Calculated properties

We ran a mean-field microkinetic model on r²SCAN+rVV10//rev-vdW-DF2 (worse than guessing on published processes) on thermal ALD of NiSi on Ni/Si-terminated NiSi(111) from Ni(CH2CHCH2)Cp, then Si3H8 (doses: 10 Pa for 2 s then 100 Pa for 10 s, with 5 s purges) (remark: this model missed its lab check; the model has no sink for the precursor's carbon, so any that stays limits growth; no growth of NiSi, with solid C favoured; that may be false, as this functional puts deposition too far uphill) and found that its net Ni deposition per ALD cycle at 400 °C is 0.00 atoms/nm² and its net Si deposition per ALD cycle at 400 °C is 0.00 atoms/nm². We ran a mean-field microkinetic model on optB88-vdW//rev-vdW-DF2 (worse than guessing on published processes) on thermal ALD of Ni2Si on Ni-terminated δ-Ni2Si(100) (axes b < a < c) from Ni(iPr-dad)2, then SiH3Cl (doses: 10 Pa for 2 s then 100 Pa for 10 s, with 5 s purges, iPr-dad: 1,4-diisopropyl-1,4-diazabutadiene) (remark: this model missed its lab check; growth from the precursor alone may be false; the model has no sink for the precursor's carbon, so any that stays limits growth; some by-products' volatility is assumed; saturation is unsure, as dense layers rebuild the surface; unlimited, CVD-like growth from an endless supply of gas, off the film's composition, with solid C favoured; the amount may depend on the film's assumed reach) and found that its net Ni deposition per ALD cycle at 300 °C is 44 atoms/nm² and its net Si deposition per ALD cycle at 300 °C is 87 atoms/nm². When thermal ALD of NiSi2 on Si-terminated NiSi2(111) from Ni(CH2CHCH2)Cp, then SiH4, then H2 (doses: 10 Pa for 2 s then 100 Pa for 10 s then 100 Pa for 10 s, with 5 s purges) is calculated with a mean-field microkinetic model on optB88-vdW//rev-vdW-DF2 (worse than guessing on published processes) (remark: this model missed its lab check; growth from the precursor alone may be false; the model has no sink for the precursor's carbon, so any that stays limits growth; self-limited growth, off the film's composition, with solid SiC favoured; the amount may depend on the film's assumed reach), the net Ni deposition per ALD cycle at 400 °C is 6.5 atoms/nm² and the net Si deposition per ALD cycle at 400 °C is 6.5 atoms/nm².